First-principles data

| Crystal | Functional | Remark | Result |
|---|---|---|---|
| interstitial O in amorphous In-Ga oxide (In:Ga = 1:1) | HSE | a learned potential made the glass; not checked against measurements; it may sooner change its charge at most sites; a lower hop is often missed | standard deviation over sites of the lowest single-hop barrier (charge 0, the O-O bond passes to another pair of O) 0.26 eV |
| substitutional hydrogen on an oxygen site, H_O, in amorphous indium tungsten zinc oxide (In:W:Zn = 3:1:2) | r²SCAN | a learned potential made the glass; not checked against measurements | SD over sites of the lowest one-hop barrier from H on a metal to a hydroxyl, charge state +1 0.19 eV; standard deviation over sites of the lowest single-hop migration barrier for H moving between metal atoms, charge state +1 0.38 eV |